Compound, Symmetry, Case, Method, Remark, Result
CaFeIrP2, "I-4m2, tetragonal", "neutral vacant P site, 25-atom supercell", r²SCAN, -, mean outward relaxation of the nearest neighbours around the defect 0.076 angstrom; maximum host-atom displacement 0.177 angstrom
Ag3PS4, "Pmn2_1, orthorhombic", "Bi dopant on a S site (site 2 of 3), 1 in every 16 substituted", HSE06, -, substitution energy 2.36 eV
Hf2InNi4Zn(10-10) surface, "P-3m1, trigonal", slab thickness = 10.8 Å, HSE06, -, calculated E_gap 0.00 eV
Co2Fe2Ge, "R-3m, rhombohedral", -, v2-sregTM, -, magnetization M 1.60 Bohr magnetons per atom
AuBaO2(11-20) surface, "P6_3/mmc, hexagonal", slab thickness = 10.5 Å, WC, doubtful: it includes the strain energy of another functional's geometry, γ_surf 0.45 J/m^2
Ra2ZrSnO6, Fm-3m, "Rb substituting for Ra, 1 in 8", LDA, doubtful: it includes the strain energy of another functional's geometry, substitution energy 4.28 eV
Ta4ZnGaC2, P-6m2, "Sn substituting for Ga, 1 in 4", r²SCAN, -, electronic DOS in a window of about ±0.4 eV centered on the Fermi energy 0.370 states/eV per atom
AlPt2Ti, -, "slab model of the (110) surface, thickness: approx. 8 Å", GGA-PBEsol, -, workfunction 4.63 eV